Formula; Space group; Functional; Computed Eg [eV]
cubic Pt6BeAl; No. 225; r²SCAN; 0.00